In3SnO6 (space group R-3) | r2SCAN | ΔEf: -1.70 eV atom⁻¹
NaLi3Fe4Mo4O20 (space group Cm) | r2SCAN+U | stabilisation energy of spiral magnetic order with respect to the lowest-energy collinear order: 10.6 meV per magnetic atom | spin-spiral rotation angle per unit length: 309 ° per nm | modulation period of the spiral spin structure: 12 angstrom | angle away from parallel or antiparallel alignment for the spiral's nearest rotating spins: 83 deg
PbSnTe2 (space group Fd-3m, No. 227) | r2SCAN+rVV10 | ΔEf: -0.38 eV atom⁻¹
NaCl-type LiI | G₀W₀@r2SCAN | calculated minimum direct gap minus fundamental gap from G0W0, excluding exciton binding: 0.00 eV
CoPt3 (space group P-6m2, No. 187), double counting: fixed, bands: pbesol, kelvin: 600 | PBEsol+DMFT at 600 K with a fixed double counting, paramagnetic | calculated paramagnetic-phase band gap from dynamical mean-field theory: 0.0 eV | m*/m_DFT from DMFT: 3.04 | Sommerfeld constant per formula unit calculated within DMFT: 86.1 mJ/(mol K²) | largest long-time local moment (z component, paramagnetic DMFT): 1.67 Bohr magnetons | largest equal-time local moment along one axis in DMFT: 1.96 Bohr magnetons
NiPd2O3 (space group Cm, No. 8) | r2SCAN+U | largest local moment: 1.66 Bohr magnetons | net magnetization: 0.02 T | abs(P(EF)): 17 % | energy change from FM to the most stable non-FM ordering: -85 meV per magnetic atom
Sr2AgCdSnBi (space group P3m1, No. 156) | r2SCAN+rVV10 | total magnetic moment per atom: 0.00 μ_B/atom
CaCo3O6 (space group Cmcm, No. 63), (010) slab | r2SCAN | work function Φ: 5.67 eV